First-principles data

ordered Mg0.5Hg0.5O (P63/mmc) (temperature: 300, bands: hse06, carriers: holes, doping: 19) was studied in phonons at Γ and the response to a field (r2SCAN), where its static dielectric constant εs (AMSET input) equals 8.2 and its effective polar phonon frequency in energy units equals 64 meV.

Within r2SCAN+rVV10, Sr2Ca2SbBr5 (Immm) is found to have a total magnetic moment per atom of 0.00 μB/atom.

AcSbTe (P4/nmm) was studied in r2SCAN+rVV10, where its mean atomic volume equals 33.8 Å³/atom.

Ba2YPO6 (Fm-3m) was studied in r2SCAN+rVV10, where its crystal density equals 6.37 g/cm³, its decomposition energy ΔEd (compound minus competing phases) equals 251 meV atom⁻¹ and its energy of cohesion equals 6.06 eV/atom.